{"compound": "orthorhombic In3Sb2As", "space_group": "Cmc21, orthorhombic", "method": "PBEsol", "energy of formation [eV/atom]": -0.10}
{"compound": "tetragonal Cs2PbCdCl6", "space_group": "P4/mmm, tetragonal", "method": "PBEsol", "remark": "doubtful: it includes the strain energy of another functional's geometry", "energy of formation [eV/atom]": -1.54}
{"compound": "monoclinic MoSn2S6", "space_group": "C2/m, monoclinic", "method": "rev-vdW-DF2", "energy of formation [eV/atom]": -0.51}
{"compound": "1T-HfS2", "space_group": "P-3m1", "method": "rev-vdW-DF2", "energy of formation [eV/atom]": -1.78}